When La2CoRuO6 (space group P21/c, #14) is calculated with r²SCAN, the ΔHf is -2.51 eV per atom.